{"compound": "ZnCuHf4", "space_group": "P4/mmm, #123", "method": "r²SCAN", "mean ε2 over 800–2500 nm (interband only, no Drude term)": 32}